Relaxed structures from a DFT study of CHCHC adsorbed on Al-terminated D023-ZrAl3(110)

They can include metastable forms and reference structures, such as a clean host or a free molecule. Learned potentials proposed many of the starting structures, and made any amorphous part.

A slab (Al66C3H2Zr18), relaxed in rev-vdW-DF2 with the first 48 atoms held:
89
Lattice="12.1265 0 0 -0.2084 12.1247 0 0 0 25" pbc="T T F"
Al 6.063 0 6
Al 0.993 1.01 6
Al 8.05 2.021 6
Al 2.979 3.031 6
Al 10.036 4.042 6
Al 4.966 5.052 6
Al -0.104 6.062 6
Al 6.952 7.073 6
Al 1.882 8.083 6
Al 8.938 9.094 6
Al 3.869 10.104 6
Al 10.925 11.114 6
Al 3.529 0.505 7.417
Zr 10.662 1.439 7.417
Zr 5.437 2.602 7.417
Al 0.444 3.537 7.417
Al 7.502 4.546 7.417
Zr 2.508 5.481 7.417
Zr 9.41 6.644 7.417
Al 4.416 7.579 7.417
Al 11.474 8.588 7.417
Zr 6.481 9.523 7.417
Zr 1.256 10.685 7.417
Al 8.389 11.62 7.417
Al 6.063 0 8.834
Al 0.993 1.01 8.834
Al 8.05 2.021 8.834
Al 2.979 3.031 8.834
Al 10.036 4.042 8.834
Al 4.966 5.052 8.834
Al -0.104 6.062 8.834
Al 6.952 7.073 8.834
Al 1.882 8.083 8.834
Al 8.938 9.094 8.834
Al 3.869 10.104 8.834
Al 10.925 11.114 8.834
Zr 3.451 0.581 10.25
Al 10.584 1.516 10.25
Al 5.515 2.525 10.25
Zr 0.522 3.46 10.25
Zr 7.423 4.623 10.25
Al 2.43 5.558 10.25
Al 9.488 6.567 10.25
Zr 4.495 7.502 10.25
Zr 11.396 8.665 10.25
Al 6.403 9.599 10.25
Al 1.334 10.608 10.25
Zr 8.467 11.543 10.25
Al 8.042 2.026 11.585
Al 10.036 4.063 11.644
Al 1.883 8.091 11.582
Al 3.881 10.104 11.581
Al 5.855 12.114 11.581
Al 0.997 1.034 11.717
Al 2.953 3.016 11.713
Al 4.977 5.049 11.711
Al 12.017 6.076 11.66
Al 6.948 7.036 11.747
Al 8.959 9.094 11.7
Al 10.918 11.104 11.729
Zr 5.408 2.559 13.024
Zr 2.512 5.493 13.036
Zr 6.491 9.522 13.033
Zr 1.295 10.706 13.032
Zr 10.637 1.474 13.055
Zr 9.421 6.667 13.21
Al 0.485 3.496 13.317
Al 7.401 4.543 13.277
Al 11.488 8.675 13.332
Al 3.453 0.573 13.435
Al 4.486 7.516 13.421
Al 8.421 11.613 13.369
Al 1.91 8.132 14.24
Al 3.895 10.105 14.236
Al 5.838 12.101 14.238
Al 7.978 2.009 14.25
Al 9.914 3.946 14.376
Al 0.113 6.061 14.413
Al 0.991 1.055 14.549
Al 2.936 3.022 14.547
Al 4.945 4.995 14.522
Al 9.031 9.226 14.495
Al 10.952 11.14 14.523
Al 6.866 6.875 14.62
C 10.456 5.657 15.153
C 8.556 7.305 15.599
C 9.863 6.751 15.808
H 8.345 8.138 16.31
H 10.526 7.397 16.417

A slab (Al66C3H2Zr18), relaxed in rev-vdW-DF2 with the first 48 atoms held:
89
Lattice="12.1265 0 0 -0.2084 12.1247 0 0 0 25" pbc="T T F"
Al 6.063 0 6
Al 0.993 1.01 6
Al 8.05 2.021 6
Al 2.979 3.031 6
Al 10.036 4.042 6
Al 4.966 5.052 6
Al -0.104 6.062 6
Al 6.952 7.073 6
Al 1.882 8.083 6
Al 8.938 9.094 6
Al 3.869 10.104 6
Al 10.925 11.114 6
Al 3.529 0.505 7.417
Zr 10.662 1.439 7.417
Zr 5.437 2.602 7.417
Al 0.444 3.537 7.417
Al 7.502 4.546 7.417
Zr 2.508 5.481 7.417
Zr 9.41 6.644 7.417
Al 4.416 7.579 7.417
Al 11.474 8.588 7.417
Zr 6.481 9.523 7.417
Zr 1.256 10.685 7.417
Al 8.389 11.62 7.417
Al 6.063 0 8.834
Al 0.993 1.01 8.834
Al 8.05 2.021 8.834
Al 2.979 3.031 8.834
Al 10.036 4.042 8.834
Al 4.966 5.052 8.834
Al -0.104 6.062 8.834
Al 6.952 7.073 8.834
Al 1.882 8.083 8.834
Al 8.938 9.094 8.834
Al 3.869 10.104 8.834
Al 10.925 11.114 8.834
Zr 3.451 0.581 10.25
Al 10.584 1.516 10.25
Al 5.515 2.525 10.25
Zr 0.522 3.46 10.25
Zr 7.423 4.623 10.25
Al 2.43 5.558 10.25
Al 9.488 6.567 10.25
Zr 4.495 7.502 10.25
Zr 11.396 8.665 10.25
Al 6.403 9.599 10.25
Al 1.334 10.608 10.25
Zr 8.467 11.543 10.25
Al 6.068 0.009 11.587
Al 8.043 2.025 11.592
Al 10.02 4.046 11.591
Al 12.006 6.057 11.578
Al 1.868 8.065 11.63
Al 3.878 10.105 11.576
Al 1.013 1.019 11.731
Al 2.959 3.027 11.721
Al 4.981 5.065 11.686
Al 6.938 7.065 11.724
Al 8.96 9.111 11.716
Al 10.928 11.108 11.726
Zr 6.511 9.59 13.026
Zr 10.642 1.467 13.051
Zr 5.422 2.64 13.076
Zr 2.514 5.531 13.102
Zr 9.393 6.652 13.057
Al 4.532 7.681 13.115
Zr 1.302 10.643 13.08
Al 7.467 4.621 13.287
Al 3.461 0.575 13.377
Al 0.493 3.479 13.415
Al 11.406 8.637 13.424
Al 8.473 11.583 13.414
Al 6.086 0.049 14.236
Al 11.958 6.072 14.226
Al 3.922 10.19 14.249
Al 8.041 2.038 14.258
Al 10.037 4.053 14.255
Al 1.873 8.059 14.369
Al 0.987 1.005 14.535
Al 2.932 2.961 14.543
Al 10.941 11.112 14.543
Al 4.972 4.946 14.647
Al 6.957 7.172 14.609
Al 8.952 9.128 14.552
C 3.539 6.8 14.685
C 4.249 6.705 15.921
C 5.633 6.41 15.974
H 3.673 6.738 16.862
H 6.036 6.154 16.963

A slab (Al66C3H2Zr18), relaxed in rev-vdW-DF2 with the first 48 atoms held:
89
Lattice="12.1265 0 0 -0.2084 12.1247 0 0 0 25" pbc="T T F"
Al 6.063 0 6
Al 0.993 1.01 6
Al 8.05 2.021 6
Al 2.979 3.031 6
Al 10.036 4.042 6
Al 4.966 5.052 6
Al -0.104 6.062 6
Al 6.952 7.073 6
Al 1.882 8.083 6
Al 8.938 9.094 6
Al 3.869 10.104 6
Al 10.925 11.114 6
Al 3.529 0.505 7.417
Zr 10.662 1.439 7.417
Zr 5.437 2.602 7.417
Al 0.444 3.537 7.417
Al 7.502 4.546 7.417
Zr 2.508 5.481 7.417
Zr 9.41 6.644 7.417
Al 4.416 7.579 7.417
Al 11.474 8.588 7.417
Zr 6.481 9.523 7.417
Zr 1.256 10.685 7.417
Al 8.389 11.62 7.417
Al 6.063 0 8.834
Al 0.993 1.01 8.834
Al 8.05 2.021 8.834
Al 2.979 3.031 8.834
Al 10.036 4.042 8.834
Al 4.966 5.052 8.834
Al -0.104 6.062 8.834
Al 6.952 7.073 8.834
Al 1.882 8.083 8.834
Al 8.938 9.094 8.834
Al 3.869 10.104 8.834
Al 10.925 11.114 8.834
Zr 3.451 0.581 10.25
Al 10.584 1.516 10.25
Al 5.515 2.525 10.25
Zr 0.522 3.46 10.25
Zr 7.423 4.623 10.25
Al 2.43 5.558 10.25
Al 9.488 6.567 10.25
Zr 4.495 7.502 10.25
Zr 11.396 8.665 10.25
Al 6.403 9.599 10.25
Al 1.334 10.608 10.25
Zr 8.467 11.543 10.25
Al 8.059 2.018 11.646
Al 10.024 4.032 11.575
Al -0.097 6.044 11.586
Al 1.884 8.086 11.579
Al 3.866 10.102 11.578
Al 5.868 12.115 11.584
Al 2.98 3.026 11.715
Al 4.997 5.056 11.721
Al 6.944 7.042 11.717
Al 8.946 9.108 11.714
Al 1 1.048 11.785
Al 10.898 11.128 11.764
Zr 2.542 5.506 13.033
Zr 9.432 6.65 13.05
Zr 6.453 9.489 13.028
Zr 1.284 10.657 13.013
Zr 5.454 2.573 13.056
Zr 10.641 1.496 13.193
Al 0.589 3.501 13.341
Al 7.492 4.552 13.345
Al 8.385 11.534 13.278
Al 3.493 0.531 13.359
Al 4.505 7.487 13.44
Al 11.422 8.664 13.416
Al 10.195 4.181 14.211
Al -0.03 6.105 14.238
Al 1.901 8.096 14.231
Al 3.856 10.074 14.23
Al 5.816 12.041 14.244
Al 7.929 1.83 14.367
Al 2.99 3.019 14.541
Al 8.915 9.104 14.534
Al 5.02 5.035 14.551
Al 6.96 7.021 14.55
Al 10.812 11.078 14.63
Al 1.161 0.974 14.703
C 11.409 0.733 15.352
C 9.526 2.451 15.393
C 10.78 1.887 15.829
H 9.248 3.337 16.012
H 11.381 2.564 16.466
